First-principles data

Ti at the Σ11 (113)[1-10] symmetric tilt grain boundary in fcc Rh (substitutional (Rh replaced), solute loading 8.35 atoms per nm²) was studied in r2SCAN, where its minimum Ti–Rh separation equals 2.47 Å, its nearest-neighbor Ti-Ti distance (shortest) equals 2.69 Å, its QTAIM (Bader) atomic charge of the Ti solute equals 1.39 e and its normal expansion relative to the clean grain boundary equals 0.00 Å.